First-principles data

| Formula | System | Theory | Remark | Total ionisation cross section σ_ion for 8 eV electrons [Å²] | Total ionisation cross section σ_ion for 10 eV electrons [Å²] | Total ionisation cross section σ_ion for 12 eV electrons [Å²] | Total ionisation cross section σ_ion for 15 eV electrons [Å²] | Total ionisation cross section σ_ion for 20 eV electrons [Å²] | Total ionisation cross section σ_ion for 30 eV electrons [Å²] |
|---|---|---|---|---|---|---|---|---|---|
| gaseous SiH2(py) | name: dihydrido(pyridine)silicon | binary-encounter-Bethe (BEB) theory on Hartree-Fock orbitals with an ωB97M-V threshold | not checked against measurements | 0.536 | 1.53 | 2.64 | 4.64 | 7.82 | 12.5 |
| gaseous Ni(CO)3(PH3) | name: tricarbonyl(phosphine)nickel | binary-encounter-Bethe (BEB) theory on Hartree-Fock orbitals with an ωB97M-V threshold | not checked against measurements; its ionization threshold is unsure; Hartree-Fock's electronic state may differ from DFT's | 0.0124 | 0.195 | 0.527 | 1.17 | 3.30 | 7.80 |
| gaseous GeMe3(NC4H8) | name: trimethyl(pyrrolidino)germane | binary-encounter-Bethe (BEB) theory on Hartree-Fock orbitals with an ωB97M-V threshold | not checked against measurements | 0.0423 | 0.458 | 1.01 | 3.01 | 8.40 | 16.4 |
| gaseous Ga(tBu)2 | name: bis(tert-butyl)gallium | binary-encounter-Bethe (BEB) theory on Hartree-Fock orbitals with an ωB97M-V threshold | not checked against measurements | 0.357 | 0.968 | 1.65 | 3.67 | 9.02 | 17.0 |